Calculated properties

When ZnMgSr [#129] is calculated with LDA, the computed E_g is 0.00 eV. We ran PET-MAD-S 1.6 (machine-learned potential) on HfTiN [P4/nmm] (remark: without LO-TO splitting) and found that its top zone-centre optical mode is 532 cm⁻¹.